Calculated properties

With r²SCANh, we obtain for CaCdTaN3 (Cc) a calculated band gap of 3.0 eV.
With hybrid DFT (HSE06), we obtain for Ru8Zn3Te19 (Cmc21) a calculated band gap of 1.1 eV.
Calculations on Cs2HfO2F4 (C2) with hybrid DFT (HSE06) yield a calculated band gap of 5.7 eV.
Calculations on MgMnVB2O6 (Pnn2) with hybrid DFT (HSE06) yield a calculated band gap of 3.1 eV.